Computed values

copper strontium tin selenide (SrCu2SnSe4) (I222) by r2SCAN+rVV10 → VB1–VB2 splitting 1.40 eV
Mg2VN3 (magnesium vanadium nitride) (Cmc21) by r²SCAN → VB1–VB2 splitting 0.00 eV
KCd2Cl5 (potassium cadmium chloride) (Cmcm) by r2SCAN+rVV10 → VB1–VB2 splitting 0.29 eV
InCl3 (R-3) by r2SCAN+rVV10 → VB1–VB2 splitting 0.00 eV
C9H10N4O4 (P-1) by r2SCAN+rVV10 → VB1–VB2 splitting 0.01 eV
Na3ScU2N6 (C2/m) by r²SCAN → VB1–VB2 splitting 0.28 eV
Ba3InP3 (barium indium phosphide) (Pnma) by r2SCAN+rVV10 → VB1–VB2 splitting 0.00 eV
C16H10CrO6S (P21/m) by r2SCAN+rVV10 → VB1–VB2 splitting 0.00 eV
SrPd4P6 (strontium palladium phosphide) (C2/c) by r²SCAN → VB1–VB2 splitting 0.12 eV
AgMg2AlSe4 (I-42m) by r2SCAN+rVV10 → VB1–VB2 splitting 0.12 eV
Al2GeO4F2 (Pnma) by r²SCAN → VB1–VB2 splitting 0.00 eV
ordered CuIn0.5Al0.5S2 (I-4) by r²SCAN → VB1–VB2 splitting 0.00 eV
Sr2Pd(OH)8 (P21/c) by r²SCAN → VB1–VB2 splitting 0.00 eV
LaOI (P4/nmm) by r2SCAN+rVV10 → VB1–VB2 splitting 0.00 eV
Cs6Au2HCl3 (C2/m) by r2SCAN+rVV10 → VB1–VB2 splitting 0.69 eV
Ba5Cu2S6 (barium copper sulfide) (Pbam) by r2SCAN+rVV10 → VB1–VB2 splitting 0.00 eV
C11H12ClF3N2O2RuS (P-1) by r2SCAN+rVV10 → VB1–VB2 splitting 0.00 eV
(C4H10O2N)Cl·H2O (P1) by r2SCAN+rVV10 → VB1–VB2 splitting 0.09 eV
lithium uranyl phosphate (LiUO2(PO4)) (P-1) by r²SCAN → VB1–VB2 splitting 0.08 eV
PKU-5 (Al4B6O15) by r²SCAN → VB1–VB2 splitting 0.31 eV
Li2CaThS4 (lithium calcium thorium sulfide) (P2/m) by r²SCAN → VB1–VB2 splitting 0.19 eV
Rb3Ho(AsO4)2 (P-3m1) by r²SCAN → VB1–VB2 splitting 0.00 eV
BaHoAuTe3 (Cmcm) by r2SCAN+rVV10 → VB1–VB2 splitting 0.10 eV
KTl3Be2F8 (P-3m1) by r²SCAN → VB1–VB2 splitting 0.00 eV
Tl2Pb(SeO4)2 (R-3m) by r2SCAN+rVV10 → VB1–VB2 splitting 0.24 eV
C4H10N4O2 (C2/c) by r2SCAN+rVV10 → VB1–VB2 splitting 0.00 eV
LiAgSnCl6 (lithium silver tin chloride) (P-31c) by r²SCAN → VB1–VB2 splitting 0.00 eV
ZnIn2F4 (I4/mmm) by r²SCAN → VB1–VB2 splitting 0.14 eV
Bi7O5F11 (C2) by r²SCAN → VB1–VB2 splitting 0.11 eV
C17H19ClN2O (P-1) by r2SCAN+rVV10 → VB1–VB2 splitting 0.10 eV
RbPt2S3 (rubidium platinum sulfide) (R-3m) by r²SCAN → VB1–VB2 splitting 0.15 eV
Li2AgScF6 (lithium silver scandium fluoride) (R3) by r²SCAN → VB1–VB2 splitting 0.01 eV